| formula | symmetry | case | theory | remark | result |
|---|---|---|---|---|---|
| zircon (ZrSiO4) | - | missing Zr atom (VZr), ground-state structure at each charge state q | hybrid DFT (HSE06) | not checked against measurements | ΔEf (q = -2, EF = E_VBM) at a hydrostatic volume change ΔV/V0 = -1.5% 139 meV; ΔEf (q = -2, EF = E_VBM) at a hydrostatic volume change ΔV/V0 = +1.5% -196 meV; change in defect formation energy at -2% biaxial strain in the (001) plane for charge state -2, with the Fermi level at the VBM 24 meV; change in defect formation energy at +2% biaxial strain in the (001) plane for charge state -2, with the Fermi level at the VBM -355 meV; strain-induced shift in formation energy for the lowest-energy defect orientation, uniaxial stress along [100], -1% strain, q = -2, EF = E_VBM -36 meV; strain-induced shift in formation energy for the lowest-energy defect orientation, uniaxial stress along [100], +1% strain, q = -2, EF = E_VBM -126 meV |
| InGaZnO4 | P2/m | Ir on Ga's site, with its cations ordered, in its lowest form at each charge | DD-r²SCAN | the supercell may bias an open shell's anisotropy; not checked against measurements | slope of the defect formation energy versus biaxial strain in the (001) plane (tensile positive) for charge state 0 -90 meV/%; dE_f/dε (uniaxial stress ∥ [100], tensile ε > 0, q = 0) 8 meV/% |
| reaction CH3CH2CH2(a) → CH3CHCH2(a) + H(a) on IrSi(011), Si termination, b < a < c axis convention | - | - | rev-vdW-DF2 | this method missed its lab check | Ea from the adsorbed reactant 1.03 eV |
| the fcc Rh(111) / one sheet of 2H-MoS2 / fcc Rh(111) junction | - | listed from the bottom up, matched at 4:3:4 surface cells, strained by up to 1.3%, each crystal's close-packed rows turned from the last one's by 30° then 30°, the two leads twinned, taking the sheet's zigzag rows | r²SCAN+rVV10 | an idealized interface | interlayer spacing (between the 2H-MoS2 and the upper Rh) 2.21 Å; shortest S-Rh distance (between the 2H-MoS2 and the upper Rh) 2.32 Å; shortest Mo-Rh distance (between the 2H-MoS2 and the upper Rh) 3.79 Å |
| gaseous Fe(CO)3(CNMe) | - | name: tricarbonyl(methyl isocyanide)iron | ωB97M-V//ωB97X-D3(BJ) | not checked against measurements | negative-ion vertical detachment energy 2.35 eV |
| dissociation of adsorbed OSiO into adsorbed SiO and O on Mo(110) | - | - | r²SCAN+rVV10//rev-vdW-DF2 | not checked against measurements | reaction energy with each species adsorbed separately -0.64 eV |
| beta-Si3N4 | - | As-for-Si substitution (AsSi), charge 0, spin 1/2, about Cs symmetry, nucleus: Si with 4 N at 1.73 Å, 3.13 Å from the atom with the most spin | hybrid DFT (HSE06) | this charge is never the stable one; the isotropic part lacks core polarization | Si-29 contact hyperfine constant -17.7 MHz; axial spin-dipolar term b of the ²⁹Si A-tensor (A∥ = a_iso + 2b) -1.50 MHz |
| a-SiO2 (4.1 OH/nm²) | - | reaction O-[C4H12NSi]* + WF6 → O-WF5* + [C4H12NSi]F at a full inhibitor layer of bis(dimethylamino)dimethylsilane (bound by SiMe2(NMe2)2 + H* → SiC4H12N* + C2H7N; 2.1 per nm²), 1.45 nm² supercell | optB88-vdW//r²SCAN+rVV10 | not checked against measurements; one patch of a glass that a learned potential made; the slab has a lower form | transition-state level, with the zero of energy at the separated reactants 1.11 eV; activation barrier relative to the adsorbed state 1.68 eV; ΔE_rxn (separated reactants → adsorbed products) -0.28 eV; overall reaction energy, separated reactants to separated products -0.25 eV |